Calculated properties

| formula | symmetry | case | functional | remark | result |
|---|---|---|---|---|---|
| MoOCl4 on CH3-covered, Si-terminated Mo3Si(110) (CH3 coverage 5.9 nm⁻²) | - | A = 1.35 nm² | optB88-vdW//rev-vdW-DF2 | the same calculation in rev-vdW-DF2 missed its lab check on clean surfaces; the layer rearranges into a higher form than its reference, and a lower one may exist | energy of adsorption (negative = exothermic) -2.40 eV; weakening of adsorption relative to the clean surface (positive if weaker) 1.10 eV |
| (0001) surface of wurtzite (P63mc) ZnO | - | with water at a chemical potential of -1.0 eV from a free molecule's energy at 0 K, lowest termination found, mean of both sides, with OH⁻ added on the polarization's positive face and H⁺ added on its negative one | r2SCAN+rVV10 | not checked against measurements | water uptake per unit area 2.8 H2O per nm² |
| a Ga dangling bond (backed by three As) near the interface of Al2O3 on In0.5Ga0.5As(110) | - | 1.2 Å into the In0.5Ga0.5As from interface 1, the upper (110) face of In0.5Ga0.5As against Al2O3, total charge 0, reaction: Ga-H + H2O → Ga-OH + H2 | r2SCAN meta-GGA | one path at one site in one model; not checked against measurements | forward activation energy 0.81 eV |
| MoCl5 on a Ge(100)-(2×1) slab whose dimer atoms each carry one Cl | - | non-dissociative adsorption, θ = 0.78 nm⁻² | r2SCAN+rVV10 | - | total Bader charge summed over the adsorbate atoms, net of nuclear charge 0.00 e; vacuum-level change caused by the adsorbate 0.16 eV; adsorbate magnetic moment, Hirshfeld spin analysis, magnitude 1.00 Bohr magnetons |
| alpha-quartz GeO2 | P3_121, No. 152 | F dopant on an O site complexed with a Ge vacancy, charge -1, atom: O with 1 O at 1.48 Å and 1 Ge at 1.82 Å, part of the defect | r2SCAN ΔSCF | such values missed their lab check; less sure, as charge may have moved towards the hole | EB(O 1s) − EB(O 1s, perfect crystal) 0.66 eV; core-hole screening component of the oxygen 1s XPS chemical shift vs. the defect-free crystal -0.15 eV |
| fluorinated anatase TiO2(001), with 4.7 terminal F per nm², after adsorbing 1.6 HF per nm² | - | 1.28 nm² cell | rev-vdW-DF2//r2SCAN+rVV10 | a rebuilt layer, which a real surface needn't reach | shift of the vacuum level from the unmodified surface, relative to the potential deep in the slab -0.52 eV |
| the reaction N2H4* + Cl* → NH2NH* + HCl* on Rh(100) | - | - | harmonic transition-state theory on r2SCAN+rVV10//rev-vdW-DF2 | the same calculation in rev-vdW-DF2 missed its lab check on barriers; only an estimate, as no saddle converged; a reactant or product has no intact minimum | log10 of the forward reaction rate per site in s⁻¹ at unit coverages and 200 °C -5.0; log10 of the forward reaction rate per site in s⁻¹ at unit coverages and 300 °C -1.8; log10 of the forward reaction rate per site in s⁻¹ at unit coverages and 400 °C 0.4 |
| superlattice of alternating (100) layers of anatase TiO2 and SiO2 | - | 2 and 2 cation planes in turn, stress-free, space group P2/m, the ideal anatase cell's axes, single domain at 0 K and fixed strain | GGA-PBEsol | the same calculation in r2SCAN+rVV10 missed its lab check | isotropic average of the static dielectric tensor 16.6; static dielectric constant along the stacking direction 12.2; static relative permittivity along the a axis 12.1; static relative permittivity along the b axis 23.6; static permittivity εc 14.2 |
| OH/H-terminated GaN(10-10) (OH on every top Ga, H on every top N) with 6.1 OH nm⁻² exchanged for Cl | - | reaction OH(surface) + 1/2 Cl2(g) → Cl(surface) + 1/2 O2(g) + 1/2 H2(g), cell area 0.99 nm² | r2SCAN+rVV10 | not checked against measurements | mean differential reaction energy over the range from zero to this coverage 1.09 eV |
| m-ZrO2(010) with TiN(001) top and bottom electrodes and 5.5 additional O atoms per nm² | - | Ti atom (bonded to 5 N at 2.04 to 2.33 Å, 1 O at 2.12 Å and 1 Cl at 2.48 Å; bonded to the added Cl; in the electrode's outer plane) at interstitial Cl (2.3 Å into the monoclinic ZrO2(010) from the electrode's outer plane) in a stack | PBEsol ΔSCF on r2SCAN geometries | atoms' shifts narrowly missed their lab check; one small model of the interface | Ti 2p chemical shift relative to the same atom in the absence of the defect 0.03 eV; Ti 2p binding-energy shift excluding final-state screening, vs. the same atom with no defect 0.11 eV; Ti 2p chemical shift due to final-state effects, relative to the same atom in the defect-free system -0.08 eV |
| gaseous MoF2Cl4 | - | name: tetrachlorodifluoromolybdenum | binary-encounter-Bethe (BEB) theory on G0W0 levels//ωB97X-D3(BJ) | not checked against measurements | total electron-impact ionization cross section at 100 eV 19.6 Å²; total electron-impact ionization cross section at 200 eV 15.8 Å²; total electron-impact ionization cross section at 500 eV 9.46 Å²; total electron-impact ionization cross section at 1000 eV 5.78 Å² |
| the reaction N2O* → NO* + N* on Mo(110) precovered with 1.8 CH2CHCHCH2 per nm² | - | 1.12 nm² cell | optB88-vdW//rev-vdW-DF2 | the same calculation in rev-vdW-DF2 missed its lab check on clean surfaces' barriers; the layer has a lower arrangement that the search missed; the layer rearranges into a higher form than its reference, and a lower one may exist; the clean surface's value is doubtful | transition-state energy relative to that on the clean surface, both referenced to the gas phase -0.10 eV |
| Si0.5Ge0.5(100)-(2×1), with one H on each dimer atom | - | Cl atom (in BCl2; bonded to B; one of 2 alike) of the adsorbed product of the step Si-H* + BCl3 → Si-BCl2* + HCl, coverage 0.82 per nm² | HSE06 ΔSCF on r2SCAN+rVV10 geometries | its lab check passed, but had no case like this; one random arrangement of the alloy; the product may have lower forms | Cl 2p3/2 core ionization energy (relative to the vacuum level of the surface with no adsorbate, calibrated using one experimental peak) 204.64 eV |
| TiN | Fm-3m | Nb on Ti's site | optB86b-vdW on r2SCAN geometries | not checked against measurements | Nb impurity formation energy, referenced to bulk Nb and bulk Ti 1.55 eV |
| InGaZnO4 in a low-density amorphous state at 5.53 g/cm³ | - | In atom (bonded to 5 O; 3.93 Å from the defect) at an O vacancy with one H 3.2 Å away (charge -1; as H on metal; the missing O was bonded to 3 In and 1 Ga; the metals nearest to the vacant site are Zn at 1.4 Å, In at 1.8 Å, In at 2.3 Å, Ga at 3.0 Å and Ga at 3.5 Å) | HSE06 on r2SCAN geometries | such values missed their lab check, which had only other elements; a learned potential made the glass; metals trap two of the electrons, and in HSE06 such forms are almost never as stable as charge +1; includes a lasting rearrangement of the glass | ¹¹⁵In quadrupole coupling C_Q (eQV_zz/h) 148 MHz |
| amorphous In-Ga-Zn oxide (In:Ga:Zn = 5:1:3) | - | Ga atom (bonded to 4 O; to 5 O without the defect; 3.77 Å from the defect) at two interstitial H from a split H2 (charge 0; as one H on metal and a hydroxyl; the metals nearest to either H are Zn at 1.7 Å, Zn at 2.0 Å, In at 2.5 Å, In at 2.6 Å and In at 2.6 Å) | r2SCAN meta-GGA | such values missed their lab check; a learned potential made the glass | ⁷¹Ga NMR quadrupolar coupling parameter C_Q -22.4 MHz; EFG tensor asymmetry 0.70 |
| bond-breaking step that turns adsorbed CH3CCH2 into adsorbed CH3CCH plus hydrogen adatom on Si/Ti-terminated Ti5Si3(0001) | - | - | rev-vdW-DF2 | this method missed its lab check; the program warned about an electronic state; no saddle, as the path falls straight to the products | activation energy along the proposed path, from the adsorbed reactant 0.09 eV |
| amorphous In-Zn oxide (In:Zn = 1:1) | - | O atom (bonded to 1 In and 3 Zn; 3.20 Å from the defect) at an O vacancy holding one H (charge -1; as H on metal; the missing O was bonded to 1 In and 2 Zn; nearest metals Zn at 1.7 Å, Zn at 1.9 Å, In at 2.1 Å, Zn at 3.3 Å and Zn at 3.5 Å) | r2SCAN meta-GGA | not checked against measurements; a learned potential made the glass; it may ionize in a larger cell; metals trap two of the electrons, and in HSE06 such forms are almost never as stable as charge +1; without the cell's charged background, about 0.2 eV higher per unit of positive charge; with the core hole its sign may differ | O 1s binding energy shift in the initial-state approximation, relative to the O mean in the pristine film 0.08 eV; initial-state oxygen 1s core-electron binding energy minus that of the same atom without the defect 0.01 eV |
| bare (0001) face of beta-Si3N4 | - | surface Si atom (bonded to 3 N, and to C of the adsorbate; 0.2 Å below the adsorbate-free surface's top heavy atom) beside intact adsorbed HfCp(NMe2)3, adsorbed at an areal density of 0.67/nm² | r2SCAN ΔSCF on r2SCAN+rVV10 geometries | its lab check passed, but had no case like this; the surface is metastable, as it has a lower form; partly dissociated, with a bond stretched by over 18%; at best metastable, as a reacted form is lower | Si 2p3/2 core ionization energy (relative to the vacuum level of the surface with no adsorbate, calibrated using one experimental peak) 106.71 eV; silicon 2p3/2 core-electron binding energy shift (ΔCEBE) from the same level in the substrate -0.10 eV; initial-state contribution to the Si 2p3/2 core-level shift relative to the substrate peak 0.07 eV; ΔBE_final(Si 2p3/2) vs. substrate peak -0.17 eV |
| bare (0001)-oriented Ru | - | band of the antisymmetric deformation of CH3 bonded to N (mixed with the umbrella of CH3 bonded to N; the higher in wavenumber of 2 such; 2 modes per cell) at the reacting site after the step SiMe3* → SiMe2* + Me* (earlier: SiMe3(NMe2) dissociates at its bond to NMe2), simulation cell of 1.0 nm² | GGA-PBEsol | not checked against measurements; the product may have lower forms | per-cell infrared absorption intensity for light polarized normal to the surface 4.5 km/mol |
| elementary step NH3(ads) + Cl(ads) → NH2(ads) + HCl(ads) on θ-CuAl2(101) (Al/Cu termination) | - | - | optB88-vdW//rev-vdW-DF2 | the same calculation in rev-vdW-DF2 missed its lab check | activation barrier from reactants adsorbed at infinite separation 1.38 eV |
| the reactant complex of the gas-phase ligand exchange NiHCl + SiH4 → NiH2 + SiH3Cl | - | triplet | ωB97X-D3(BJ) | - | interatomic distance R(Ni-Cl) for the bond cleaved during the reaction 2.14 Å; Mayer bond order of the Ni–Cl bond broken in the reaction 0.95; interatomic distance R(Si-H) for the bond cleaved during the reaction 1.52 Å; Mayer bond order of the Si–H bond broken in the reaction 0.77; Ni-H bond distance (bond that forms during the reaction) 1.95 Å; Mayer bond index of the Ni-H bond that the reaction creates 0.18 |
| interstitial O near the a-HfO2/a-InGaZnO4 interface | - | in a-InGaZnO4, 1.6 Å from interface 1, bonded to 1 In, 1 O and 1 Zn for q = 0, to 1 Hf, 1 In and 1 Zn for q = -2 | HSE06 hybrid DFT | one site in one model; a metastable level; the glass itself may hold the carrier; this method missed its lab check | (0/-1) charge transition level above the a-InGaZnO4 VBM 2.38 eV; trap depth below the conduction band of amorphous InGaZnO4, 0/-1 transition 0.25 eV; (0/-1) charge transition level above the a-HfO2 VBM 2.12 eV; trap depth below the conduction band of amorphous HfO2, 0/-1 transition 3.43 eV |
| pair of carbon atoms replacing neighboring sulfur atoms on opposite faces of a free-standing 2H-phase MoS2 monolayer | - | - | HSE06 hybrid DFT | such values missed their lab check | (+/0) charge transition level above the VBM -0.06 eV; (+/0) charge transition level below the CBM 2.28 eV; ε(+1/0) vs. vacuum -6.43 eV; (0/-) charge transition level above the VBM 1.06 eV; (0/-) charge transition level below the CBM 1.16 eV; ε(0/-1) vs. vacuum -5.32 eV |
| protonolysis reaction Ta(NH2)Br4(g) + NH3(g) → Ta(NH2)2Br3(g) + HBr(g) | - | - | r2SCAN-D4//ωB97X-D3(BJ) | the same calculation in ωB97M-V missed its lab check on transition metals' reaction enthalpies | molar reaction enthalpy ΔrH at T = 298 K 44.8 kJ/mol |
| the aqueous oxidation of the Si-H bond of Si(OSiH3)(SiH3)2-H (a cluster model of silicon's native oxide) by H2O2 with HF | - | 3 further explicit waters, etchant at 1 mol/L, its parts already together, multistep oxidation | ωB97M-V/C-PCM//B3LYP-D4 | this method missed its lab check | ΔG of the reactant complex vs. separated reactants (25 °C) 31.1 kJ/mol; Gibbs free energy of the first transition state (Si-O bond formation and 3 H transfers) relative to the separated reactants at 25 °C 91.1 kJ/mol; free energy of the adduct intermediate relative to the isolated reactants at 25 °C 86.5 kJ/mol; ΔG(TS2) vs. separated reactants (O–H formation, Si–H and O–O scission, H transfer, 25 °C) 122.5 kJ/mol; G(product complex) − G(separated reactants) at 25 °C -415.6 kJ/mol |
| NbSi2 | P6222 | interstitial B, under 1 bar each of B2H6 and H2, if no compound forms | PBEsol on rescaled r2SCAN geometries | not checked against measurements; beyond the dilute limit, so only a formal value | log₁₀ solubility of B (B/host atomic ratio) at 400 °C -1.7; log₁₀ solubility of B (B/host atomic ratio) at 800 °C 0.8 |
| lone F ad-atom on Pt(100) | - | - | r2SCAN+rVV10 | this method missed its lab check on barriers; a lower route may have been missed | minimum activation energy for surface diffusion by hopping 0.269 eV |
| zinc blende AlP | F-43m, No. 216 | B dopant on a P site, neutral charge state, spin moment 2 μB, defect density 1×10²⁰ cm⁻³ | HSE06 (partly with r2SCAN force constants) + T-matrix and Boltzmann transport | the same calculation in r2SCAN missed its lab check; leaves out scattering by the defect's spin or reorientation; rough, as its electronic state depends on the k-points; rough, as an atom is too loosely held to be harmonic | mean phonon-defect scattering rate at 1 THz (force-constant perturbation only) 4.1 ns⁻¹; mean phonon-defect scattering rate at 1.5 THz (force-constant perturbation only) 160 ns⁻¹; mean phonon-defect scattering rate at 2 THz (force-constant perturbation only) 150 ns⁻¹; mean phonon-defect scattering rate at 3 THz (force-constant perturbation only) 110 ns⁻¹; mean phonon-defect scattering rate at 4 THz (force-constant perturbation only) 64 ns⁻¹; mean phonon-defect scattering rate at 6 THz (force-constant perturbation only) 73 ns⁻¹ |
| CdTe | - | Re dopant on a Cd site, net magnetization 0 μB (q = +1), 1 μB (q = 0), metastable geometry for q = 0 | r2SCAN meta-GGA | a lower electronic state was found; such values missed their lab check | emission bandwidth at 0 K for hole capture by a center of charge 0 0.11 eV |
| protonolysis reaction Nb(CH3)3Cl2(g) + N2H4(g) → Nb(NH2NH)(CH3)3Cl(g) + HCl(g) | - | - | ωB97M-V//ωB97X-D3(BJ) | - | Eckart tunneling correction factor for the highest transition state at 100 °C 1.3; Eckart tunneling correction factor for the highest transition state at 200 °C 1.2; Eckart tunneling correction factor for the highest transition state at 300 °C 1.1; Eckart tunneling correction factor for the highest transition state at 400 °C 1.1 |
| perovskite SrTiO3 with 2 Ba for Sr and 2 Zr for Ti in 8 formula units | - | one quasi-random cell, stress-free, space group Cc, pseudocubic axes a ≤ b ≤ c | PBEsol on r2SCAN+rVV10 geometries | this method missed its lab check | ion-clamped dielectric constant in the a direction 5.62; ε∞ along b 5.62; high-frequency dielectric constant along c 5.36 |